DFT results

Crystal & System & Method & Remark & Rh 3d5/2 core-level binding energy (CLBE, Fermi-level reference, aligned to one measured peak) [eV] & Binding energy offset of the rhodium 3d5/2 photoemission peak from the substrate's own peak [eV] \\
\hline
bare (111)-oriented rhodium surface & surface Rh atom (bonded to 9 Rh, and to Cl of the adsorbate; 0.1 Å above the adsorbate-free surface's top heavy atom) beside intact adsorbed PCl3, at a coverage of 1.01/nm² & RPBE ΔSCF on r2SCAN+rVV10 geometries & its lab check passed, but had no case like this; at best metastable, as a reacted form is lower & 306.91 & -0.31 \\